LiSrN (P42/mmc) by r2SCAN => E_f -0.61 eV atom⁻¹
Sc2WC2 (C2/c), (10-1) surface by r2SCAN => surface energy per unit area 1.82 J/m²
Ga2ZrO5 (Cmcm) by r2SCAN => volume 12.1 Å³ per atom
orthorhombic ZrGeTe₄ (Cmc2₁, orthorhombic) by the study of doping limits (r2SCAN+rVV10, against HSE06's band edges) => E_CBM − E_pin for n-type doping -0.31 eV, E_pin(p-type) − E_VBM -0.62 eV, larger of the n-type and p-type doping limits -0.31 eV
Ba2Mg12Zn7 (P-6) by r2SCAN => volume 22.7 Å³ per atom
orthorhombic BiScSe₃ (Pnma, orthorhombic) by r2SCAN+rVV10, for its lowest face => E_surf 0.25 J/m², E_vac − E_VBM for this surface 5.70 eV
tetragonal Mn₅Zn₂Si (I4/mmm, tetragonal) by r2SCAN => calculated band gap 0.00 eV
hexagonal CoRu₃ (P6₃/mmc, hexagonal) by r2SCAN => total magnetic moment per atom 0.00 Bohr magnetons per atom
tetragonal Cu₂HgAlS₄ (I-42m, tetragonal) by r2SCAN+rVV10 => volume 19.5 Å³ per atom
defect chalcopyrite ZnIn₂Te₄, V_Te by the study of a defect (r2SCAN+rVV10, against HSE06's band edges) => E_form (mid-gap Fermi level, growth conditions favoring the defect) 1.45 eV
tetragonal BeGa₂Te₄ (I-4, tetragonal) by HSE06 => calculated min. direct gap 1.89 eV
orthorhombic CaNbO₃ (Pnma, orthorhombic), (010) surface plane by PBEsol => surface energy per unit area 1.27 J/m²
rhombohedral Ba₂HgO₃ (R-3m, rhombohedral) by HSE06 => E_f -1.95 eV atom⁻¹
monoclinic Sn₂P₂Se₆ (P2₁/c, monoclinic) by r2SCAN+rVV10 => shear modulus μ 15 GPa, E 37 GPa
monoclinic Sr₃MgAu₃ (C2/m, monoclinic), (10-1) surface plane by r2SCAN => surface energy per unit area 0.60 J/m²
chalcopyrite ZnGeSb₂, Kᵢ by the study of a defect (r2SCAN, against HSE06's band edges) => E_form (mid-gap Fermi level, growth conditions favoring the defect) 2.61 eV, interstitial E_f at EF = Eg/2 (elemental chemical potential) 1.33 eV